Simulation summary

Crystal	Symmetry	System	Method	Remark	Result
(101) surface of α-cristobalite SiO2 bearing 2.4 trimethylsiloxy and 2.4 OH groups per square nanometer	-	surface C atom (bonded to 3 H, and to C of the adsorbate; 1.3 Å below the adsorbate-free surface's top heavy atom) beside reacted trifluoroacetylacetone (enol) (turned into C6H8F3O2 (with CH3 from the slab, on Si)), adsorbed at an areal density of 0.61/nm²	HSE06 ΔSCF on r²SCAN+rVV10 geometries	its lab check passed, but had no case like this; one of several forms of this termination; other products may be lower	core-level C 1s binding energy (from the vacuum level of the adsorbate-free surface, calibrated to one measured line) 289.40 eV
monoclinic HfO2	P21/c	Nb on Hf's site next to S on O's site, charge 0, spin 1/2, on the O site with 3 Hf at a mean 2.08 Å, about C1 symmetry, nucleus: Hf with 7 O at 2.04 to 2.23 Å, 3.49 Å from the atom with the most spin	PBEsol on HSE06 geometries	-	net spin on the atom (in its Voronoi cell) 0.007 electrons